DFT results

Crystal & Symmetry & Functional & Calculated VBM–CBM gap [eV] \\
\hline
ZrGe5N8 & R-3m & GGA-PBE & 0.86 \\